At the LDA on PBEsol geometries level, amorphous Mo30Si45C25 (melt-quenched) (remark: some light atoms bonded to each other; a learned potential made the glass) shows a g(EF) of 0.39 states/(eV atom).
According to r2SCAN on PBEsol geometries, randomly placed Ta atoms on Cu sites in Cu (space group Fm-3m) (12.0 per 100 lattice sites) has a Fermi-level DOS per atom of 0.43 states/(eV atom).
At the LDA on PBEsol geometries level, randomly distributed Cu_Ni substitutional defects in NiAl (space group Pm3̄m, no. 221) (6.1 per 100 lattice sites, or 12% of the Ni sites) shows a Fermi-level DOS per atom of 0.36 states/(eV atom).
At the RPBE on rescaled r2SCAN geometries level, a suspended (001)-oriented film, 1.1 nm in thickness, of ZrSi₂ (space group Cmcm, no. 63) (6 atomic layers) shows a Fermi-level DOS per atom of 0.249 states/(eV atom).
At the r²SCAN level, a free-standing 2.32 nm thick (0001) film of Ti (space group P63/mmc) (10 atomic layers) (remark: magnetic here, unlike the bulk, perhaps spuriously; functionals differ widely on its moments) shows a Fermi-level DOS per atom of 0.818 states/(eV atom).
According to r2SCAN on PBEsol geometries, randomly distributed In_Ru substitutional defects in Ru (space group P6₃/mmc, no. 194) (12.0 per 100 lattice sites) has a Fermi-level DOS per atom of 0.85 states/(eV atom).
At the LDA on PBEsol geometries level, Ir₃₀Ta₄₅N₂₅ in the amorphous state (melt-quenched) (remark: a learned potential made the glass) shows a g(EF) of 0.49 states/(eV atom).
At the r2SCAN on PBEsol geometries level, randomly distributed Al_Zr substitutional defects in Zr₄Al₃ (space group P6/mmm, no. 191) (6.2 per 100 lattice sites, or 11% of the Zr sites) shows a Fermi-level DOS per atom of 0.47 states/(eV atom).